Simulation summary

Q: What does DFT-LDA give for ordered Mg0.25Cd0.25Zn0.5O [No. 99]?
A: The lattice constant a is 3.090 Å, the lattice constant c is 8.665 Å, the density is 6.652 g/cm³ and the mean distance to the nearest neighbour is 2.064 Å.